Calculated properties

Formula  System  Functional  Remark  Result
F diffusing along the Ir(111)/TiN(111) CSL interface (N termination)  16:13 surface unit cells, twist angle 13.9°, in-plane strain in TiN of 0.8% and 0.8%  DFT-PBEsol  the same calculation in r2SCAN missed its lab check; an idealized interface  energy of F in the substitutional position above its ground-state configuration there 0.16 eV; interstitial fluorine energy relative to the most stable fluorine state there 0.00 eV
F migration along the Σ9 (221)[1-10] symmetrical tilt grain boundary in fcc Rh  -  DFT-PBEsol  the same calculation in r2SCAN missed its lab check  energy of F in the substitutional position above its ground-state configuration there 0.00 eV; E(F_Rh + V_Rh pair) − E(most stable F state there) 1.07 eV; interstitial fluorine energy relative to the most stable fluorine state there 0.39 eV